LiScZrCoCu2Al3 (Pm) by r2SCAN meta-GGA => mean Sc–neighbor distance (15 nearest neighbors) 3.038 Å, mean Li–neighbor distance (15 nearest neighbors) 2.998 Å